According to r2SCAN with half a core hole, an O atom (neighbours Zn at 1.90 Å (which has 3 O), Zn at 2.01 Å (4 O), Zn at 2.02 Å (4 O), Zn at 2.04 Å (4 O); 2.41 Å from the defect) at an O vacancy (charge +2; the missing O was bonded to 4 Zn; nearest metals Zn at 1.9 Å, Zn at 2.1 Å, Zn at 2.4 Å, Zn at 2.9 Å and Zn at 2.9 Å) in a-InZnO (In:Zn = 1:3) (remark: such values missed their lab check; a learned potential made the glass) has an oxygen K-edge absorption threshold shift ΔE relative to the same atom in the absence of the defect of 0.07 eV and an O K-edge XAS spectral centroid relative to that of the same atom in the absence of the defect of -0.07 eV. At the LAK with a full core hole on r2SCAN geometries level, an O atom (of a hydroxyl; neighbours Zn at 1.99 Å (which has 5 O), Zn at 2.03 Å (4 O), Zn at 2.15 Å (5 O); H at 0.967 Å; 0.97 Å from the defect) at interstitial H (charge +1; as a hydroxyl; nearest metals Zn at 2.2 Å, Zn at 2.3 Å, Zn at 2.5 Å, Zn at 2.8 Å and Zn at 2.9 Å) in amorphous In-Zn oxide (In:Zn = 1:5) (remark: such values missed their lab check; a learned potential made the glass) shows an oxygen K-edge absorption threshold shift ΔE relative to the same atom in the absence of the defect of 0.63 eV and an O K-edge XAS spectral centroid relative to that of the same atom in the absence of the defect of 0.76 eV. At the LAK with a full core hole on r2SCAN geometries level, an O atom (neighbours In at 2.02 Å (which has 4 O), In at 2.09 Å (5 O), In at 2.16 Å (5 O); 2.61 Å from the defect) at an O vacancy (charge 0; the missing O was bonded to 1 In, 1 Ga and 1 Zn; nearest metals Zn at 1.6 Å, Ga at 1.6 Å, In at 2.2 Å, Ga at 3.2 Å and Ga at 3.7 Å) in amorphous In-Ga-Zn oxide (In:Ga:Zn = 3:2:1) (remark: such values missed their lab check; a learned potential made the glass) shows an oxygen K-edge absorption threshold shift ΔE relative to the same atom in the absence of the defect of -0.46 eV and an O K-edge XAS spectral centroid relative to that of the same atom in the absence of the defect of -0.02 eV. At the r2SCAN with a full core hole level, an O atom (of a hydroxyl; neighbours Ga at 1.88 Å (which has 4 O), Ga at 1.91 Å (5 O); H at 0.984 Å; 0.98 Å from the defect) at interstitial H (charge +1; as a hydroxyl; nearest metals Ga at 2.6 Å, Ga at 2.6 Å, Ga at 2.7 Å, Ga at 3.1 Å and In at 3.3 Å) in a-InGaO (In:Ga = 1:2) (remark: such values missed their lab check; a learned potential made the glass; includes a lasting rearrangement of the glass) shows an oxygen K-edge absorption threshold shift ΔE relative to the same atom in the absence of the defect of 1.73 eV and an O K-edge XAS spectral centroid relative to that of the same atom in the absence of the defect of 1.18 eV. According to r2SCAN with half a core hole, an O atom (neighbours Ga at 1.88 Å (which has 5 O), Zn at 2.02 Å (5 O), In at 2.21 Å (6 O), In at 2.38 Å (4 O); 3.44 Å from the defect) at an O vacancy (charge 0; the missing O was bonded to 1 In, 1 Ga and 2 Zn; nearest metals Zn at 1.7 Å, In at 1.7 Å, Ga at 2.0 Å, Zn at 2.4 Å and Zn at 3.5 Å) in amorphous phase of In-Ga-Zn-O with 2:1:3 cation stoichiometry (remark: such values missed their lab check; a learned potential made the glass; it may ionize in a larger cell; includes a lasting rearrangement of the glass) has an oxygen K-edge absorption threshold shift ΔE relative to the same atom in the absence of the defect of -0.51 eV and an O K-edge XAS spectral centroid relative to that of the same atom in the absence of the defect of -0.21 eV. At the r2SCAN with a full core hole level, an O atom (of a hydroxyl; neighbours Zn at 2.11 Å (which has 4 O), In at 2.35 Å (6 O), In at 2.44 Å (6 O); H at 0.972 Å; 0.97 Å from the defect) at interstitial H (charge +1; as a hydroxyl; nearest metals Zn at 2.4 Å, In at 2.8 Å, In at 2.8 Å, In at 2.9 Å and In at 3.2 Å) in amorphous In-Zn oxide (In:Zn = 2:1) (remark: such values missed their lab check; a learned potential made the glass) shows an oxygen K-edge absorption threshold shift ΔE relative to the same atom in the absence of the defect of 1.90 eV and an O K-edge XAS spectral centroid relative to that of the same atom in the absence of the defect of 0.88 eV. According to LAK with a full core hole on r2SCAN geometries, the O atom (of those within 4 Å) whose 1s level changes most at an O vacancy (charge +2) in a-InGaZnO4 (low density, 4.75 g/cc) (remark: such values missed their lab check; a learned potential made the glass; some sites aren't minima in HSE06; some sites include a lasting rearrangement of the glass) has an O K-edge XAS onset shift vs. the same atom without the defect (mean of 36 sites) of -0.16 eV, a minimum signed shift among 36 sites of the O K-edge NEXAFS onset from that of the same atom in the defect-free cell of -1.25 eV, an O K-edge absorption onset shift relative to the same atom without the defect, maximum over 36 sites of 0.86 eV, a 1σ width of the distribution of O K-edge absorption onset shifts over 36 sites of 0.52 eV, an O K-edge onset shift relative to the same atom without the defect, averaged over the 3 sites bonded to 2 Ga and 1 Zn of 0.40 eV and an O K-edge onset shift relative to the same atom without the defect, averaged over the 5 sites bonded to 2 In and 1 Ga of -0.52 eV. According to LAK with a full core hole on r2SCAN geometries, an O atom (neighbours Ga at 1.84 Å (which has 5 O), Ga at 2.09 Å (6 O), In at 2.20 Å (5 O), Ga at 2.25 Å (4 O); 2.43 Å from the defect) at an O vacancy (charge 0; the missing O was bonded to 3 Ga; nearest metals Ga at 1.5 Å, Ga at 1.7 Å, Ga at 2.3 Å, Ga at 3.1 Å and Zn at 3.1 Å) in amorphous In-Ga-Zn oxide (In:Ga:Zn = 1:4:1) (remark: such values missed their lab check; a learned potential made the glass) has an oxygen K-edge absorption threshold shift ΔE relative to the same atom in the absence of the defect of -0.17 eV and an O K-edge XAS spectral centroid relative to that of the same atom in the absence of the defect of -0.10 eV.